Simulation summary

Nb2Mo3N5 (space group P-6m2), on the lattice of W2Mo3N5; optB88-vdW; electronic density of states near the Fermi level (within about 0.2 eV) 0.376 states/eV per atom
Ti3Si (space group Pm-3m); MS-B86bl (remark: doubtful: the average over energy may be far from the value at the Fermi level itself, and can even change the other way); electronic density of states near the Fermi level (within about 0.2 eV) 1.080 states/eV per atom
HfNb2Au (space group P4/mmm); PBEsol; electronic density of states near the Fermi level (within about 0.2 eV) 0.820 states/eV per atom
Sr2Cu (space group I4/mmm), with the lattice vectors of Sr2Au; r2SCAN (remark: doubtful); electronic density of states near the Fermi level (within about 0.2 eV) 0.906 states/eV per atom; mean carrier speed at the Fermi energy 4.227 10⁵ m/s